First-principles data

Q: What does the study of a defect (r²SCAN+rVV10, against HSE06's band edges) give for a N substitutional on Te ($\mathrm{N_{Te}}$) in CdBe$_{4}$Te$_{5}$ (I$\bar{4}$m2, tetragonal)?
A: The defect's formation energy in mid-gap, under the growth that favours it is 1.66 eV and the defect's formation energy in mid-gap on its cheapest site, under the growth that favours it is 1.66 eV.

Task: estimate the r²SCAN result for Fe2CoPt5 (P4/mmm).
Answer: computed band gap 0.00 eV

Task: estimate the r²SCAN result for GdNiSi$_{2}$ (Cmcm, orthorhombic).
Answer: volume 16.4 Å³/atom

Q: What does r²SCAN give for the (111) surface of HfPd (Pm-3m)?
A: The surface energy is 1.76 J/m2.

Q: What does HSE06 give for InGaSeS (P$\bar{3}$m1, trigonal)?
A: The formation energy is -0.66 eV/atom.

Q: What does HSE06 give for Sr2Ti2O5Cl2 (I4/mmm)?
A: The computed least direct gap is 4.01 eV and the computed band gap with spin-orbit coupling is 3.51 eV.

Task: estimate the r²SCAN result for K$_{8}$Li$_{8}$Pb$_{7}$AlF$_{48}$ (P312, trigonal).
Answer: shear modulus 12 GPa and Young's modulus 32 GPa

Q: What does G₀W₀@r²SCAN give for AgSbSeO$_{2}$F$_{6}$ (P2$_{1}$/c, monoclinic)?
A: The computed excess of the least direct gap over the band gap by G0W0, before the exciton is 0.00 eV.

Task: estimate the r²SCAN result for B2 ScIr (Pm-3m).
Answer: shear modulus 79 GPa and Young's modulus 206 GPa

Q: What does PBEsol give for GdDyC$_{4}$ (Cmmm, orthorhombic) (remark: 4f levels left out)?
A: The computed band gap is 0.00 eV.

Task: estimate the r²SCAN result for Cu$_{12}$Ga$_{3}$Ge (P4/mmm, tetragonal).
Answer: magnetic moment 0.00 μB/atom

Q: What does HSE06 give for SrLaTa$_{2}$O$_{3}$N$_{3}$ (Pc, monoclinic)?
A: The computed band gap is 2.05 eV.

Task: estimate the r²SCAN+rVV10 result for Cs$_{2}$NaYBr$_{6}$ (I4/m, tetragonal).
Answer: formation energy -2.11 eV/atom

Q: What does the study of adsorption in HSE06+D4 (starting from r²SCAN+rVV10's structures) give for the (100) face of In$_{3}$AlSb$_{4}$ (P$\bar{4}$3m, cubic)?
A: The adsorption energy of O by HSE06+D4 is 0.24 eV.

Task: estimate the BEEF-vdW, on RPBE's structures result for the (100) face of YTl$_{2}$ (Cmmm, orthorhombic) (slab: large).
Answer: adsorption energy of O by BEEF-vdW -2.43 eV

Task: estimate the HSE06 result for BaHgO$_{2}$ (R$\bar{3}$m, rhombohedral).
Answer: computed band gap 3.98 eV

Task: estimate the r²SCAN result for ErPtIn (P$\bar{6}$2m, hexagonal).
Answer: formation energy -1.14 eV/atom

Task: estimate the the study of adsorption in HSE06+D4 (starting from r²SCAN's structures) result for the (110) surface of Ba2Gd2O5 (P4mm).
Answer: adsorption energy of OH by HSE06+D4 0.01 eV

Q: What does r²SCANh give for GaTi15O32 (P-4m2)?
A: The computed band gap is 0.35 eV.

Task: estimate the r²SCAN result for DyAgSi (P-62m) (remark: 4f moments left out).
Answer: magnetic moment 0.00 μB/atom

Task: estimate the r²SCAN+U result for CuAl$_{2}$O$_{4}$ (copper aluminate) (I4$_{1}$/amd, tetragonal).
Answer: magnetic moment 0.00 μB/atom

Task: estimate the r²SCAN result for Ta6W5Ir (Immm).
Answer: shear modulus 112 GPa and Young's modulus 295 GPa

Q: What does r²SCAN+U give for perovskite CdVO3 (Pnma)?
A: The density is 6.58 g/cm³ and the energy above competing phases is 45 meV/atom.

Q: What does r²SCAN give for Hf$_{3}$BN$_{2}$ (Immm, orthorhombic)?
A: The density is 12.88 g/cm³, the energy above competing phases is 10 meV/atom, the cohesive energy is 7.38 eV/atom and the states at Fermi level is 0.21 per eV per atom.